DFT results

PET-OMAD-S (machine-learned potential) gives the (001) surface of IrRh8 [I4/mmm] (thickness t = 7.6 Å) a specific surface energy of 2.69 J/m².
PBEsol predicts that V_Cl^{×} (site 2 of 3) in La4InCl5 [C2/m] (30-atom cell, μ_i = μ_i(pure element)) has a ΔE_f of 4.31 eV.
r²SCAN predicts that V_C^{×} (next to 1 Mo, 2 W and 3 Zr) in Zr2WMoC4 [P2/m] (supercell of 32 atoms) has a DOS near E_F (about ±0.4 eV) of 0.307 states/eV per atom.
r2SCAN+D3(BJ) predicts that an ultrathin sheet of HfBiTe [R-3m] (4 layers thick) has a work function Φ of 4.81 eV.
revTPSS predicts that K2Ag2ZrTe4 [C222] has a volume per atom of 33.5 Å³ per atom.
HSE06 gives Si substituting for Sb in PdPtSb2 [P-3m1] (1 in 18) a DOS near E_F (about ±0.4 eV) of 0.350 states/eV per atom.
BLYP gives the (100) surface of BaPt4Si4 [I4/m] (thickness t = 4.2 Å) a DOS near E_F (about ±0.2 eV) of 0.579 states/eV per atom.
HSE06 gives an ultrathin sheet of CrOCl (chromium(III) oxychloride) [Pmmn] (2 layers thick) a CBM depth below vacuum of 4.36 eV.
TM gives the (010) surface of Bi2Te2Se [P21/m] (thickness t = 8.7 Å) (remark: doubtful: the cells may differ in a second way, such as a distortion that only some of them made, so their differences needn't come from the stated change) an IP of 5.35 eV.
HSE06 predicts that V_Nb^{×} in HfTaNb [P3m1] (27-atom cell, μ_i = μ_i(pure element)) (remark: doubtful: it includes the strain energy of another functional's geometry) has a ΔE_f of 2.25 eV.
PBEsol predicts that the (100) surface of VZnGa2 [I-4m2] (thickness t = 9.1 Å) has a work function Φ of 4.43 eV.
GAM gives TaCu2Zn3 [P4/mmm] a DOS near E_F (about ±0.4 eV) of 0.357 states/eV per atom.
PBEsol gives Cu2HfTe3 [C2/m] a formation energy of -0.47 eV atom⁻¹.
rev-vdW-DF2 predicts that the (010) surface of Ba2IrPdIn4 [Amm2] (9.0 Å film) (remark: doubtful: it includes the strain energy of another functional's geometry) has a specific surface energy of 0.92 J/m².
HSE06 predicts that Ruddlesden-Popper Sr3Fe2O6 [I4/mmm] (remark: not the ground state) has a maximum spin magnetic moment on a single atom of 3.996 Bohr magnetons.
PET-OMat-S+D3(BJ) (machine-learned potential) predicts that Ga6N5P [R3] has a formation energy of -0.45 eV atom⁻¹.
DD-r2SCANH gives Ge substituting for Cu in Cu2CdSiS4 [Pmn21] (1 in 8) a calculated highest occupied to lowest unoccupied eigenvalue gap of 1.091 eV, a net spin magnetic moment per cell of 1 Bohr magnetons and a maximum spin magnetic moment on a single atom of 0.320 Bohr magnetons.
optB88-vdW gives the (11-20) surface of IrRhCoCu [P3m1] (5.3 Å film) a total magnetic moment per atom of 0.66 μ_B/atom.
optB88-vdW gives HfMoN [P3m1] a DOS near E_F (about ±0.4 eV) of 0.363 states/eV per atom.
r²SCAN gives a (110)-oriented film of Ta5Nb4Pt (~9 Å thick ({110} of the parent cubic lattice), outermost Nb replaced by Hf) a DOS near E_F (about ±0.2 eV) of 1.192 states/eV per atom.
SevenNet-0 (machine-learned potential) gives the (100) surface of SrLa7 [Immm] (thickness t = 9.2 Å) a specific surface energy of 0.35 J/m².
PBEsol predicts that the (10-10) surface of Sc3Ru2IrAl3 [P-62m] (thickness t = 5.9 Å) has a work function Φ of 3.77 eV.
optPBE-vdW gives S substituting for Se in Mg2CuGaSe4 [I-42m] (1 in 20) a calculated largest E_g near the Fermi energy of 1.085 eV and a calculated highest occupied to lowest unoccupied eigenvalue gap of 1.085 eV.
TPSS predicts that a neutral Mo-on-Sc antisite in Sc2MoAl3 [R-3m] (24-atom cell) has a DOS near E_F (about ±0.4 eV) of 0.727 states/eV per atom.
mBEEF predicts that the (001) surface of IrAsTe [P213] (thickness t = 6.2 Å) (remark: doubtful: it includes the strain energy of another functional's geometry) has a specific surface energy of 1.01 J/m².
HSE06 predicts that W2SnS5Te [Cm] has a calculated band gap of 0.79 eV.
WC gives the (311) surface of IrSn2 [Fm-3m] (thickness t = 5.7 Å) a DOS near E_F (about ±0.2 eV) of 0.583 states/eV per atom.
PBEsol gives V_Ge^{×} (site 4 of 5) in Ge5S2SeTe2 [P1] (50-atom cell, μ_i = μ_i(pure element)) (remark: doubtful) a ΔE_f of -0.08 eV.
HSE06 gives the (110) surface of Ag4Cu [P4/mmm] (thickness t = 8.0 Å) a calculated band gap of 0.00 eV.
LDA predicts that V_Al^{×} (next to 6 Al, 1 Ir and 6 Pd) in IrPd3Al4 [R3] (supercell of 32 atoms) has a DOS near E_F (about ±0.4 eV) of 0.403 states/eV per atom.
LDA predicts that CaNi2O5 [Cmcm] (remark: not the ground state) has a DOS near E_F (about ±0.4 eV) of 0.700 states/eV per atom, a spin polarization near the Fermi level of -19.93 % and a maximum spin magnetic moment on a single atom of 0.505 Bohr magnetons.
r2SCAN+D3(BJ)-ATM gives the (010) surface of IrP2 (iridium diphosphide) [P21/c] (thickness t = 11.6 Å) a CBM depth below vacuum of 5.09 eV.